Computed values

GaTeCl(010) slab in Pnnm, against: Si by band alignment (HSE06, as a correction to r2SCAN+rVV10) → HSE06 conduction band offset at the most stable surface relative to Si 0.33 eV, HSE06 hole injection barrier from silicon at the most stable surface 1.56 eV, minimum band offset relative to silicon (HSE06) 0.33 eV